Formula, Symmetry, Functional, Remark, Excess enthalpy over a mechanical mixture of R3̄ MgTiO₃ and R3̄ MgGeO₃ [meV atom⁻¹]
Mg₂TiGeO₆, #146, r2SCAN, doubtful: it includes the strain energy of another functional's geometry, 25.54